LiFe2OF5 in C2 / PBE+U / density: 3.53 g cm⁻³
VCs2O3 in Cmcm, No. 63 / r2SCAN+U+rVV10 / density: 5.33 g cm⁻³
LaB2N3 in P6/mmm, No. 191 / r²SCAN / density: 4.92 g cm⁻³ / cohesive energy of the solid: 6.25 eV atom⁻¹ / DOS at E_F: 0.148 per eV per atom
MgHPO3·H2O in Pmn21, No. 31 / GGA-PBE / density: 1.88 g cm⁻³ / energy relative to competing phases: 11 meV per atom / cohesive energy of the solid: 4.41 eV atom⁻¹
Ni2TlSe2 in I4/mmm, No. 139, no spin / r²SCAN / density: 7.92 g cm⁻³ / cohesive energy of the solid: 3.58 eV atom⁻¹ / DOS at E_F: 0.898 per eV per atom
LaMg2H7 in P41212 / r²SCAN / density: 3.06 g cm⁻³ / energy relative to competing phases: 133 meV per atom / cohesive energy of the solid: 2.67 eV atom⁻¹ [experiment: density 3.349 g/cm³]
PtPb2O6 in Pnnm, No. 58, no spin / r²SCAN / density: 8.56 g cm⁻³ / cohesive energy of the solid: 3.97 eV atom⁻¹
Cd2Mg2NaP3 in R-3m, No. 166 / GGA-PBEsol / density: 3.76 g cm⁻³
P4S6Br2 in P1 / r2SCAN+rVV10 / density: 2.34 g cm⁻³ / energy relative to competing phases: 100 meV per atom / cohesive energy of the solid: 3.13 eV atom⁻¹
BiBO3 in R-3c, No. 167 / r2SCAN+rVV10 / density: 6.88 g cm⁻³ / cohesive energy of the solid: 5.46 eV atom⁻¹
MgNi11 in Immm / r²SCAN / density: 8.49 g cm⁻³ / energy relative to competing phases: 46 meV per atom / cohesive energy of the solid: 4.40 eV atom⁻¹ / DOS at E_F: 1.07 per eV per atom
RuU2C2 in I4/mmm, No. 139 / r²SCAN / density: 13.41 g cm⁻³ / energy relative to competing phases: -49 meV per atom / cohesive energy of the solid: 6.82 eV atom⁻¹ / DOS at E_F: 0.52 per eV per atom
Fe2CaSi2 in I4/mmm, No. 139 / r²SCAN / density: 4.42 g cm⁻³
GaYTe2 in R-3m, No. 166 / r2SCAN+D4 / density: 5.57 g cm⁻³ / energy relative to competing phases: 99 meV per atom
Li2Mn3O7B2 in Cc, No. 9 / r²SCAN / density: 3.52 g cm⁻³ / energy relative to competing phases: 48 meV per atom / cohesive energy of the solid: 5.46 eV atom⁻¹
Be5Fe in F-43m, No. 216 / GGA-PBE / density: 3.39 g cm⁻³ / energy relative to competing phases: 50 meV per atom / cohesive energy of the solid: 4.02 eV atom⁻¹ / DOS at E_F: 0.57 per eV per atom [experiment: Be5Fe (phase not stated): density 3.289 g/cm³ (X-ray density)]